DFT results

According to HSE06, CuHfMnS$_4$ (Imma, #74) has a theoretical least direct gap of 0.67 eV.
According to HSE06, C$_{26}$H$_{18}$Cl$_6$N$_2$O$_2$ (P$\bar{1}$, #2) has a theoretical least direct gap of 2.77 eV and a theoretical band gap with spin-orbit coupling of 2.74 eV.
According to HSE06, AsFInNaO$_4$ (C2/c, #15) has a theoretical least direct gap of 4.73 eV and a theoretical band gap with spin-orbit coupling of 4.70 eV.
At the HSE06 level, ordered Cd$_{0.8}$Zn$_{0.2}$S (R3m, #160) shows a theoretical least direct gap of 2.20 eV and a theoretical band gap with spin-orbit coupling of 2.18 eV.
According to r2SCAN, La$_6$O$_{12}$Pt (R$\bar{3}$, #148) has a theoretical least direct gap of 0.15 eV and a theoretical band gap with spin-orbit coupling of 0.20 eV.
According to HSE06, AgGaSTe (I2$_1$2$_1$2$_1$, #24) has a theoretical least direct gap of 1.62 eV, a theoretical band gap with spin-orbit coupling of 1.51 eV and a theoretical least direct gap with spin-orbit coupling of 1.51 eV.
At the HSE06 level, BiO$_6$SbV (C2/c, #15) shows a theoretical least direct gap of 2.26 eV and a theoretical band gap with spin-orbit coupling of 2.16 eV.
According to r2SCAN+rVV10, C$_{24}$H$_{26}$N$_4$ (P$\bar{1}$, #2) has a theoretical least direct gap of 2.69 eV.
At the HSE06 level, Br$_2$H$_6$MnN$_2$ (C2/m, #12) shows a theoretical least direct gap of 4.73 eV.
According to HSE06, In$_2$Se$_4$Sn (P$\bar{4}$2m, #111) has a theoretical least direct gap of 1.52 eV, a theoretical band gap with spin-orbit coupling of 0.71 eV and a theoretical least direct gap with spin-orbit coupling of 1.50 eV.
At the HSE06 level, BaSe$_3$V (Cmc2$_1$, #36) shows a theoretical least direct gap of 0.24 eV.
At the HSE06 level, AsBe$_2$H$_2$Na (P2$_1$/m, #11) shows a theoretical least direct gap of 3.62 eV and a theoretical band gap with spin-orbit coupling of 3.35 eV.